With r2SCAN, we obtain for a (1 0 0) slab of O6Pb2SbSc [Pa-3] a surface energy of 0.89 J/m2.
With r2SCAN, we obtain for a (4 0 -3) slab of Al5Ga6MgNb3O24 [Cm] (remark: may be polar) a surface energy of 1.16 J/m2.